DFT results

With transition-state theory on ωB97M-V//r²SCAN+rVV10, we obtain for the reaction O-[C2H6ClSi]* + Hf(NMe2)4 → O-Hf(NMe2)3* + [C2H6ClSi]NMe2 (Hf(NMe2)4 = tetrakis(dimethylamido)hafnium) at a full inhibitor layer of dichlorodimethylsilane (bound by SiMe2Cl2 + H* → SiC2H6Cl* + HCl; 3.3 per nm²), less one molecule per cell, on amorphous HfO<sub>2</sub> surface with an OH density of 6.7 nm⁻² (A = 1.19 nm², P = 10 Pa) (remark: not checked against measurements; an unconfirmed saddle; one patch of a glass that a learned potential made; with estimated vibrations) a log10 of the net rate per site in s⁻¹ at 150 °C, ignoring competing reactions of -16.1, a log10 of the net rate per site in s⁻¹ at 250 °C, ignoring competing reactions of -14.3 and a log10 of the net rate per site in s⁻¹ at 350 °C, ignoring competing reactions of -13.0.

With transition-state theory on r²SCAN+rVV10, we obtain for the reaction [C4H9S]* + HfCl4 → Cl* + [C4H9S]HfCl3 at a full inhibitor layer of butanethiol (bound by BuSH + NH2* → C4H9S* + NH3; 3.4 per nm²), less one molecule per cell, on Si(100)-(2×1) surface with one NH<sub>2</sub> and one H per dimer and all NH<sub>2</sub> groups aligned on one side of the row (A = 1.18 nm², P = 10 Pa) (remark: not checked against measurements; the separated products may be too high; with estimated vibrations) an Arrhenius activation energy for desorption of the gaseous product at 250 °C of 1.32 eV, a log10 of the prefactor of desorption of the gaseous product in s⁻¹ at 250 °C of 20.6 and a log10 k in s⁻¹ for the product desorption step at 250 °C of 8.0.

Calculations on the reaction C8H18O3P* + H2O → OctPO3H2 + OH* at a full inhibitor layer of octylphosphonic acid (bound by OctPO3H2 → PC8H18O3* + ½ H2; 5.7 per nm²) on clean Ru(0001) (A = 1.57 nm², P = 10 Pa) with transition-state theory on r²SCAN+rVV10 (remark: this method missed its lab check on layers' densities and losses; a higher saddle may lie on the way; other bonds change too) yield a common logarithm of the rate coefficient for the reverse process (per second) at 250 °C of 12.4 and a log10 of the reactive sticking probability at 250 °C of -29.4.

Calculations on the reaction O-[C3H9Si]* + HfCl4 → O-HfCl3* + [C3H9Si]Cl at a full inhibitor layer of (dimethylamino)trimethylsilane (bound by SiMe3(NMe2) + H* → SiC3H9* + C2H7N; 2.3 per nm²) on hydroxylated rutile SnO<sub>2</sub>(110), with 4.7 terminal OH and 4.7 bridging OH per nm² (A = 1.29 nm², P = 10 Pa) with transition-state theory on rev-vdW-DF2//r²SCAN+rVV10 (remark: not checked against measurements; from a constrained structure, not a true saddle; sensitive to the slab's thickness; the top may be a constrained point on the way into the layer; with estimated vibrations) yield an Arrhenius activation energy for reaction from the adsorbed state (250 °C) of 1.44 eV, a base-10 logarithm of the unimolecular rate constant from the adsorbed state in s⁻¹ at 250 °C of -2.2, a common logarithm of the rate coefficient for the reverse process (per second) at 250 °C of 2.4 and a log10 of the reactive sticking probability at 250 °C of -17.4.

Calculations on the reaction [C4H9S]* + Mo(NMe2)4 → NMe2* + [C4H9S]Mo(NMe2)3 (Mo(NMe2)4 = tetrakis(dimethylamido)molybdenum) at a full inhibitor layer of butanethiol (bound by BuSH → C4H9S* + ½ H2; 6.1 per nm²), less one molecule per cell, on clean W(110) (lateral cell area: 1.48 nm²) with optB88-vdW//r²SCAN+rVV10 (remark: not checked against measurements; from a constrained structure, not a true saddle; the reference layer relaxed to a lower form) yield a saddle-point energy relative to the isolated reactants of 5.01 eV and an activation barrier relative to the adsorbed state of 5.80 eV.

Calculations on (1-ethyl-1,4-cyclohexadiene)(ethylbenzene)ruthenium adsorbed on amorphous Si<sub>2</sub>N<sub>2</sub>O (1.7 NH<sub>2</sub>/nm², 3.4 OH/nm², 3.4 NH/nm²) (lateral cell area: 1.18 nm²) with HSE06-D3(BJ)//r²SCAN+rVV10 (remark: not checked against measurements; one patch of a glass that a learned potential made; the slab has a lower form) yield an adsorption energy for molecular (undissociated) adsorption, negative if favourable of -1.08 eV.

With transition-state theory on optB88-vdW//r²SCAN+rVV10, we obtain for dicarbonyl(cyclopentadienyl)cobalt adsorbed on a full inhibitor layer of acetic acid (bound by AcOH → C2H3O2* + ½ H2; 6.7 per nm²) on clean Cu(111) (lateral cell area: 1.48 nm²) (remark: not checked against measurements; with estimated vibrations) a log10 of the rate coefficient for molecular desorption in s⁻¹ at 150 °C of 11.7 and a log10 of the rate coefficient for molecular desorption in s⁻¹ at 250 °C of 12.8.

Calculations on the reaction [O]* + Ru(tmm)(CO)3 → [O]Ru(tmm)(CO)2* + CO (Ru(tmm)(CO)3 = tricarbonyl(trimethylenemethane)ruthenium) at a full inhibitor layer of acetic acid (bound by AcOH → C2H3O* + O* + ½ H2; 3.9 per nm²), less one molecule per cell, on bare Mo(110) (1.54 nm² cell, gas at 10 Pa) with transition-state theory on r²SCAN+rVV10 (remark: not checked against measurements; from a constrained structure, not a true saddle; the top may be a constrained point on the way into the layer; with estimated vibrations) yield a base-10 logarithm of the unimolecular rate constant from the adsorbed state in s⁻¹ at 250 °C of 10.8, a common logarithm of the rate coefficient for the reverse process (per second) at 250 °C of 5.6 and a log₁₀ of the forward reaction rate per surface site (s⁻¹) at 250 °C, back reaction ignored of 3.0.

Calculations on the reaction Hf(NMe2)4 → C8H23HfN4* + H* (by C-H scission; Hf(NMe2)4 = tetrakis(dimethylamido)hafnium) at a full inhibitor layer of butanethiol (bound by BuSH → C4H9S* + H*; 4.4 per nm²) on adsorbate-free (010) face of NiSi (Miller indices referred to the Pnma cell with b shortest) (A = 1.13 nm², P = 10 Pa) with transition-state theory on rev-vdW-DF2//r²SCAN+rVV10 (remark: not checked against measurements; a product has no bond to the surface, and might desorb; the slab has a lower form; with estimated vibrations) yield a common logarithm of the rate coefficient for the reverse process (per second) at 250 °C of 4.0.

With r²SCAN+rVV10, we obtain for (benzene)(1,3-cyclohexadiene)ruthenium adsorbed on clean (001) surface of C54-TiSi<sub>2</sub> (lateral cell area: 1.57 nm²) (remark: not checked against measurements; the adsorbed molecule has a nearly broken bond; the slab has a lower form) an adsorption energy for molecular (undissociated) adsorption, negative if favourable of -3.19 eV.

With transition-state theory on HSE06-D3(BJ)//r²SCAN+rVV10, we obtain for the reaction Si-H* + PH2(tBu) → Si-PH(tBu)* + H2 (PH2(tBu) = (tert-butyl)phosphine) on Si0.5Ge0.5(100)-(2×1), with one H on each dimer atom (1.22 nm² cell, gas at 10 Pa) (remark: r2SCAN+rVV10 missed its lab check on sticking probabilities; one random arrangement of the alloy; with estimated vibrations) an Arrhenius activation energy for reaction from the adsorbed state (250 °C) of 1.75 eV, a base-10 logarithm of the unimolecular rate constant from the adsorbed state in s⁻¹ at 250 °C of -4.8, a common logarithm of the rate coefficient for the reverse process (per second) at 250 °C of -2.0 and a log10 of the reactive sticking probability at 250 °C of -17.3.

With r²SCAN+rVV10, we obtain for the reaction Si(NCO)4 → SiC4N4O4(CH3)* (in which the surface's Si-C bond parts, with what it took from the surface in brackets) on amorphous SiO<sub>2</sub> with a methylated surface, used as a model of SiOCH, having 2.8 Si-CH<sub>3</sub> and 1.4 OH per square nanometer (lateral cell area: 1.45 nm²) (remark: one patch of a glass that a learned potential made; the slab may have a lower form) a product-state length of the newly formed N–Si bond of 1.74 Å and a new carbon–carbon (C–C) bond length in the product of 1.49 Å.

Calculations on the reaction Mo(NMe2)3* + H2 → MoH(NMe2)2* + HNMe2 on Cu2O(100) with 5.6 bridging OH per nm² (a model of copper's native oxide), carrying the product of O-H* + Mo(NMe2)4 → O-Mo(NMe2)3* + HNMe2 (1.43 nm² cell, gas at 10 Pa) with transition-state theory on r²SCAN+rVV10 (remark: not checked against measurements; its electronic state is in doubt) yield an Arrhenius activation energy for reaction from the adsorbed state (250 °C) of 0.91 eV, a log10 of the prefactor of the reaction from the adsorbed state in s⁻¹ at 250 °C of 10.1, a base-10 logarithm of the unimolecular rate constant from the adsorbed state in s⁻¹ at 250 °C of 1.3, a common logarithm of the rate coefficient for the reverse process (per second) at 250 °C of 5.2 and a log10 of the reactive sticking probability at 250 °C of -12.3.

Calculations on the reaction [C4H9S]* + NiCp2 → C5H5* + [C4H9S]Ni(C5H5) (NiCp2 = bis(cyclopentadienyl)nickel) at a full inhibitor layer of butanethiol (bound by BuSH → C4H9S* + ½ H2; 5.6 per nm²), less one molecule per cell, on clean TiN(100) (A = 1.78 nm², P = 10 Pa) with transition-state theory on r²SCAN+rVV10 (remark: not checked against measurements; from a constrained structure, not a true saddle; the final products' energy is unknown; the reference layer relaxed to a lower form; with estimated vibrations) yield a log10 of the net rate per site in s⁻¹ at 150 °C, ignoring competing reactions of -45.2, a log10 of the net rate per site in s⁻¹ at 250 °C, ignoring competing reactions of -36.5 and a log10 of the net rate per site in s⁻¹ at 350 °C, ignoring competing reactions of -30.6.

With HSE06-D3(BJ)//r²SCAN+rVV10, we obtain for the reaction O-H* + MoCl5 → O-MoCl4* + HCl at a full inhibitor layer of trimethoxy(phenyl)silane (bound by SiPh(OMe)3 + H* → SiC8H11O2* + CH4O; 1.8 per nm²) on amorphous Al<sub>2</sub>O<sub>3</sub> surface with an OH density of 7.2 nm⁻² (lateral cell area: 1.11 nm²) (remark: not checked against measurements; one patch of a glass that a learned potential made; the slab has a lower form) a saddle-point energy relative to the isolated reactants of 0.18 eV, an activation barrier relative to the adsorbed state of 1.14 eV, a shift of the transition-state energy by the inhibitor, inhibited less uninhibited surface, each at its best site of 1.62 eV, a final-state energy with products adsorbed, relative to reactants at infinite separation of -0.38 eV and an energy of the separated products relative to the separated reactants of -0.49 eV.

Calculations on the reaction Ru(dmbd)(CO)3 → Ru(dmbd)(CO)2* + CO (Ru(dmbd)(CO)3 = tricarbonyl(2,3-dimethylbutadiene)ruthenium) on β-Si3N4(0001) with 6.0 Cl and 6.0 NH per nm² (1.50 nm² cell) with r²SCAN+rVV10 yield a product-state length of the newly formed Ru–Cl bond of 2.70 Å.

With transition-state theory on rev-vdW-DF2//r²SCAN+rVV10, we obtain for the reaction Ru(dmbd)(CO)2* + H2 → RuH(CO)2(dmbd·H)* on wurtzite CoO(0001) with 5.7 bridging OH per nm² (a model of cobalt's native oxide), carrying the product of Ru(dmbd)(CO)3 → Ru(dmbd)(CO)2* + CO (A = 1.40 nm², P = 10 Pa) (remark: not checked against measurements; this method nearly closes the oxide's gap) a base-10 logarithm of the unimolecular rate constant from the adsorbed state in s⁻¹ at 250 °C of -3.2.